Aurivillius-phase SrBi2Ta2O9 (#36), interstitial N atom; HSE06; r_min(N–O), charge state q = +5 1.22 angstrom; r_min(N–O), charge state q = +3 1.23 angstrom; r_min(N–O), charge state q = 0 1.33 angstrom; r_min(N–O), charge state q = -1 1.44 angstrom; r_min(N–Ta), charge state q = -3 2.07 angstrom